## an O vacancy holding one H in amorphous InGaZnO4 of low density (5.53 g/cm³), charge 0, with H bonded to Zn at 1.80 Å, In at 1.87 Å, and 2.79 Å from the nearest O
DFT (r2SCAN) results
remark: a learned potential made the glass
Bader charge of H: -0.46 e